## (100)-oriented tetragonal CaHfO3 surface in I4/mcm, tetragonal
r2SCAN results
surface energy: 1.38 J/m^2

## trigonal CaIr2P2 in P3_221, trigonal
QSGW with the vertex results
quasiparticle band gap from QSGW including vertex corrections: 0.64 eV
vertex-corrected QSGW direct band gap: 0.64 eV

## tetragonal Hg2CdSeS2 in I-4m2, tetragonal
r2SCAN+rVV10 results
atomic volume: 26.5 Å³ per atom

## InSnSe3 in P-31m
HSE06+D3 results
computed band gap: 0.65 eV

## orthorhombic HgInPSe in Pmn2_1, orthorhombic
HSE06 results
computed Eg (direct): 0.66 eV
computed SOC-corrected band gap: 0.61 eV

## Mg15NbSi16O48 in Cm
HSE06 results
computed band gap: 2.48 eV

## La9Al5Se21 in R3
HSE06 results
computed SOC-corrected band gap: 2.50 eV
crystal density: 5.45 g/cm^3
energy relative to competing phases: -14 meV per atom

## (111)-oriented L12 Ni3Al surface
RPBE results
energy of oxygen adsorption with the revised Perdew–Burke–Ernzerhof (RPBE) functional: 0.00 eV
*CO adsorption energy ΔE from RPBE: -1.82 eV
RPBE adsorption energy of O relative to that of CO: 1.82 eV

## NiSn(BO3)2 in R-3
r2SCAN results
remark: the magnetic order is undecided
largest atomic magnetic moment: 1.70 μ_B
spontaneous magnetization: 0.00 T
min(E_non-FM) − EFM: 0.0 meV per magnetic atom

## Ti3V3Ge5 in C2/m, (010) surface
PET-MAD, on structures that it relaxed and DFT didn't results
remark: on (010), O next to V, H to Ge and Ti
MLIP energy of adjacent coadsorbed H2O fragments (MLIP-relaxed structures): -1.23 eV

## Ba2ZnGe2OS6 in P-421m
r2SCAN+rVV10 results
remark: no self-trapped carrier was found
self-trapping energy of the electron polaron: 0.00 eV

## tetragonal Ca4LaTe5 in I4/mmm, tetragonal
r2SCAN+rVV10 results
crystal density: 4.81 g/cm^3
energy relative to competing phases: 18 meV per atom
cohesive energy: 4.45 eV atom⁻¹
total DOS at the Fermi energy: 0.19 per eV per atom

## orthorhombic Ni7Pt3 in Pmm2, orthorhombic, neutral nickel vacancy, μ_Ni at the Ni-rich limit
r2SCAN results
formation enthalpy: 1.09 eV

## TlTiWO5F in Ima2, (011) surface
r2SCAN results
surface energy: 0.65 J/m^2

## cubic CuSn2 in Fm-3m, cubic
PBEsol results
incompressibility: 74 GPa

## trigonal GeAs4Se7 in P-3m1, trigonal, titanium-for-germanium substitution
a hydrogen-like model (on r2SCAN+rVV10's band mass) results
remark: a hydrogen-like estimate
depth of the donor charge transition level from the CBM: 0.00 eV
depth of the deepest CTL from the closest band edge: 0.00 eV

## orthorhombic Ag3PSe4 in Pmn2_1, orthorhombic
HSE06 with spin-orbit coupling where it matters, averaged at 300 K, over all directions results
average hole effective mass (HSE06): 1.09 m_e

## antifluorite Li2Se
HSE06 results
computed Eg (direct): 4.44 eV

## monoclinic Mn4FeC2 in C2, monoclinic
r2SCAN results
magnetic moment: 0.50 μB per atom

## monoclinic LiCuP in C2/m, monoclinic
r2SCAN results
magnetic moment: 0.00 μB per atom

## (30-2)-oriented monoclinic HfZrO surface in P2_1/c, monoclinic
r2SCAN results
work function: 3.18 eV

## monoclinic Hf2CuGe2 in C2/m, monoclinic
r2SCAN results
magnetic moment: 0.00 μB per atom

## tetragonal LaMo2Si2C in P4/mmm, tetragonal
r2SCAN results
atomic volume: 16.4 Å³ per atom

## orthorhombic CsTmHgS3 in Cmcm, orthorhombic
HSE06 results
remark: 4f levels left out
computed band gap: 3.06 eV